CCSD(T)//ωB97X-D3(BJ) run on the gas-phase ion-pair formation e⁻ + SeH(SiMe3) → Se(SiMe3)⁺ + H⁻ + e⁻ (remark: not checked against measurements) finished: thermodynamic threshold (T = 0 K) = 11.03 eV
ωB97M-V//ωB97X-D3(BJ) run on gas-phase EI fragmentation pathway MoO2HCl + e⁻ → MoO2Cl + H⁺ + 2e⁻ (remark: not checked against measurements) finished: thermodynamic threshold (T = 0 K) = 16.37 eV
PBE0-D3(BJ)//ωB97X-D3(BJ) run on the gas-phase ion-pair formation e⁻ + EtOH → CH2OH⁺ + CH3⁻ + e⁻, parent molecule: ethanol (remark: not checked against measurements) finished: thermodynamic threshold (T = 0 K) = 11.30 eV
ωB97M-V//ωB97X-D3(BJ) run on the gas-phase dissociative ionization e⁻ + SiH2(AsH3) → SiH(AsH3) + H⁺ + 2 e⁻ (remark: not checked against measurements) finished: thermodynamic threshold (T = 0 K) = 16.71 eV
ωB97M-V//ωB97X-D3(BJ) run on electron-induced ion-pair dissociation of gaseous C2HF5 into CHF2⁺ and CF3⁻, parent molecule: pentafluoroethane (remark: not checked against measurements) finished: thermodynamic threshold (T = 0 K) = 10.89 eV
CCSD(T)//ωB97X-D3(BJ) run on the gas-phase dissociative electron attachment e⁻ + Al(SiH3)Cl2 → AlCl2 + SiH3⁻ (remark: not checked against measurements) finished: thermodynamic threshold (T = 0 K) = 1.66 eV
r²SCAN-D4//ωB97X-D3(BJ) run on gas-phase dissociative electron attachment e⁻ + MgCl(OiPr) → Mg(OiPr)⁻ + Cl (remark: not checked against measurements) finished: thermodynamic threshold (T = 0 K) = 3.59 eV
r²SCAN-D4//ωB97X-D3(BJ) run on the gas-phase ion-pair formation e⁻ + HfCl4(SMe2) → HfCl4⁻ + Me2S⁺ + e⁻ (remark: not checked against measurements) finished: thermodynamic threshold (T = 0 K) = 8.02 eV
PBE0-D3(BJ)//ωB97X-D3(BJ) run on gas-phase negative ion formation via e⁻ + SiHClI → SiHCl⁻ + I (remark: not checked against measurements) finished: thermodynamic threshold (T = 0 K) = 0.87 eV
r²SCAN-D4//ωB97X-D3(BJ) run on the gas-phase dissociative ionization e⁻ + ZrCl4(NCMe) → ZrCl3(NCMe) + Cl⁺ + 2 e⁻, NCMe: acetonitrile (remark: not checked against measurements) finished: thermodynamic threshold (T = 0 K) = 17.68 eV
r²SCAN-D4//ωB97X-D3(BJ) run on gas-phase DEA reaction AlOF2 + e⁻ → AlOF + F⁻ (remark: not checked against measurements) finished: thermodynamic threshold (T = 0 K) = 1.73 eV
B2GP-PLYP-D3(BJ)//ωB97X-D3(BJ) run on dipolar dissociation (DD) channel e⁻ + TaCl3I → I⁻ + [TaCl3]⁺ + e⁻ (gas phase) (remark: not checked against measurements) finished: thermodynamic threshold (T = 0 K) = 7.68 eV